r²SCAN+U gives tetragonal silver nickel rhodium fluoride AgNiRhF₆ [P4₂nm] an atomic volume of 13 Å³ per atom.